DFT results

Within PBEsol + Landauer transport, the bcc W(110) / 7 O atoms per nm² / bcc W(110) junction (listed from the bottom up, close-packed rows parallel) (remark: the same calculation in r2SCAN missed its lab check on sharp joins of pure metals; an idealized interface) is found to have an areal resistance of 0.837 fΩ m², a mean electron reflectivity of 42.7 % and a Landauer conductance per unit area of 0.5100 ×10¹⁵ S/m².